Calculated properties

Within hybrid DFT (HSE06), a Sn substitutional on Hf next to a Ta substitutional on Hf in m-HfO2 (total magnetic moment 0 μB for q = +1 and 1 μB for q = 0, metastable configuration at q = 0) (remark: one charge is never the lowest (negative U); such energies were too low in their lab check) is found to have a vertical emission energy for radiative electron capture at charge state +1 of 0.30 eV and a vertical optical ionization energy, electron to the conduction band, initial charge state 0 of 1.98 eV.
Within ωB97M-V/SMD//B3LYP-D4 with 12 explicit outer waters and a learned potential's vibrations, the aqueous conversion of [Mo(C2H4NO2)(H2O)4]²⁺ (octahedral, quartet, ligand bound by 1 amine N and 1 carboxyl O) to [Mo(C2H5NO2)(OH)(H2O)4]²⁺ (octahedral, quartet, ligand bound by 1 carboxyl O, protonated at amine N) (balanced by liquid water; ligand, in any protonation state: glycinate) (remark: not checked against measurements; unsure by about 10 kJ/mol) is found to have a standard Gibbs energy difference (products − reactants) at 25 °C of 6.0 kJ mol⁻¹.
Within r2SCAN+rVV10, the ligand transfer F* + AlCl(CH3)2 → Cl* + AlF(CH3)2, which hands Cl to the added Zr atom (originally bonded to 6 F) on β-ZrF4(100) plus one ZrF4 formula unit (periodic surface cell, 1.54 nm² in area) (remark: the saddle may be that of another motion) is found to have a ΔE_ZPE for the barrier measured from the adsorbed state of -0.01 eV and a ΔZPE of the transition state relative to the separated reactants of 0.05 eV.
interstitial C near the interface of SiO2 on the polar faces of 4H-SiC (model 3) (4.8 Å into the amorphous SiO2 from interface 1, the Si face, (0001), of 4H-SiC against SiO2, bonded to 1 O + 1 Si at charge +2, bonded to 1 O + 2 Si at charge -2) was studied in HISS (remark: one site in one model; one charge is only metastable; includes a wider rearrangement of the stack; the defect moves or rebonds away from this site; its depth differs with its charge; the same calculation in HSE06 missed its lab check), where its 0/-1 CTL referenced to the 4H-SiC VBM equals 3.74 eV.
a single Y adatom on Co(0001) was studied in transition-state theory on r2SCAN+rVV10 with RPBE's prefactor (remark: this method missed its lab check on barriers; only a scale, as the barrier is under 3 kT), where its k_hop per path along the easiest direction (T = 25 °C) equals 6.5e+11 s⁻¹, its k_hop per path along the easiest direction (T = 100 °C) equals 7.5e+11 s⁻¹, its k_hop per path along the easiest direction (T = 250 °C) equals 8.9e+11 s⁻¹ and its k_hop per path along the easiest direction (T = 400 °C) equals 9.8e+11 s⁻¹.
Within ωB97M-V//ωB97X-D3(BJ), gaseous Co(Me-amd)(HCOO) (Me-amd: N,N'-dimethylacetamidinate) is found to have an energy of the S = 1/2 state relative to the S = 3/2 state of 40.6 kJ mol⁻¹.
the reactant complex of the gas-phase ligand exchange GaF3 + Si(CH3)3(N(CH3)2) → Ga(N(CH3)2)F2 + SiF(CH3)3 (singlet state) was studied in PW6B95-D3(BJ)//ωB97X-D3(BJ) (remark: not checked against measurements), where its enthalpy minus the summed enthalpies of the isolated reactants, all at 298 K equals -177.3 kJ mol⁻¹.
Within DFT (r2SCAN), Si on Ga's site next to a vacancy of Ga in wurtzite GaN [P63mc] (charge -2, C1 symmetry, local vibrational mode: the highest of 6 found about its light atoms, mainly a stretch of N-Si) (remark: the defect has a further local mode, which wasn't calculated) is found to have a fraction of the mode's kinetic energy on one N atom 1.69 Å from the defect Si atom of 0.72, a kinetic energy distribution (KED) fraction for the Si atom in the defect of 0.24 and a vibration angle of the defect's Si atom with respect to the c-axis of 68 °.
Within PBEsol on r2SCAN geometries, vacancy-assisted Ir migration in hexagonal Ti [P63/mmc, no. 194] (substituting for Ti, as a complex with a vacant Ti site) (remark: not checked against measurements) is found to have an impurity–vacancy binding energy (positive if attractive) of 0.31 eV.
Within r2SCAN+rVV10 on rescaled r2SCAN geometries, P at an interstitial site in orthorhombic Ni2Si [Pnma, no. 62] (P on the Si site with the host atom pushed off it, p(P2) = 1 bar, assuming no compound formation) (remark: not checked against measurements; the lowest interstitial has a host atom off its site, which may take a high barrier to reach; in the undisturbed crystal it would dissolve less, bind to vacancies more strongly and perhaps move faster) is found to have a log₁₀ solubility of P (P/host atomic ratio) at 100 °C of -35.5, a log₁₀ solubility of P (P/host atomic ratio) at 400 °C of -22.1 and a log₁₀ solubility of P (P/host atomic ratio) at 800 °C of -15.8.
A Sn substitutional on Ga next to a Ga monovacancy in zinc-blende GaAs [F-43m, no. 216] (charge -1, spin 1/2, about C1 symmetry, nucleus: As with 4 Ga at 2.45 to 2.48 Å, 4.07 Å from the atom with the most spin, the lower in isotropic coupling's size of 2 such) was studied in hybrid DFT (HSE06) (remark: probably depends on the cell's size; sensitive to the k-mesh; the isotropic part lacks core polarization; in a test radical the isotropic part was over 25% off the all-electron value), where its smallest-magnitude principal value of the ⁷⁵As hyperfine tensor equals 3.40 MHz, its ⁷⁵As hyperfine principal component A2 (ordered by magnitude) equals 3.96 MHz and its largest-magnitude principal value of the ⁷⁵As hyperfine tensor equals 49.3 MHz.
the gas-phase dissociation LaCl2(OtBu)⁺ → LaCl(OtBu)⁺ + Cl was studied in ωB97M-V//ωB97X-D3(BJ) (remark: not checked against measurements), where its dissociation energy D_0 equals 1.50 eV.
An Al substitutional on Zr next to a Si substitutional on Zr in m-ZrO2 (charge -1, C1 symmetry, local vibrational mode: the 3rd highest of 3) was studied in HSE06 at r2SCAN's lattice (remark: its lab check passed, but had no case like this; may lie within the host's longitudinal optical band), where its harmonic frequency calculated in the 72-atom host supercell with one k-point equals 869 1/cm.
Within LAK with a full core hole on r2SCAN geometries, an O atom (neighbours Ga at 1.85 Å (which has 5 O), Zn at 1.92 Å (4 O), In at 2.22 Å (6 O)) in amorphous InGaZnO4 cooled from the melt at 3 K/ps (pristine, quenched model 5, 1 eV broadening, energies calibrated against the measured ZnO peak) (remark: such values missed their lab check; a learned potential made the glass) is found to have an oxygen K-edge photoabsorption onset (defined by σ reaching 0.25 Mb) of 531.96 eV, a spectral centroid Ec of the oxygen K-edge absorption in the range 528 to 548 eV of 538.27 eV, a 1st peak energy in O K-XANES (of 3 peaks) of 534.1 eV, a position of the 2nd of 3 oxygen K-edge absorption peaks of 536.6 eV and an energy of the 3rd of 3 peaks in the O K-edge XAS spectrum of 544.5 eV.
Within rev-vdW-DF2 on r2SCAN+rVV10 geometries, one Xe atom in SiBCN (amorphous, 8 at% H, model formula Si28B24N54C8H10) (most stable site in a single supercell, center 3 Å from the nearest unperturbed host atom, shortest guest–host distance d(Xe–H) = 3.03 Å) (remark: not checked against measurements; the glass is a bond-switching model) is found to have a solution energy E_sol (gas-phase reference, negative = bound) of -0.19 eV.
Within r2SCAN+rVV10 on r2SCAN geometries, interstitial Mo in amorphous Sc2O3 (Fermi level in the centre of the gap) (remark: not checked against measurements; a learned potential made the glass) is found to have a charge state with the lowest formation energy of 4 e.